First-principles data

## triclinic NiV₂O₆
r²SCAN+U, with HSE06's ε∞ results
static dielectric constant: 14.6

## Al4CO4 (space group Cmc21)
DFT-r2SCAN results
static dielectric constant: 5.9

## γ-Ni₂SiO₄
r²SCAN+U, with HSE06's ε∞ results
static dielectric constant: 8.2
experiment: Ni2SiO4 (olivine, Pnma): static permittivity 7.04 (ceramic, microwave frequency, 95.7% dense, Hakki-Coleman resonator)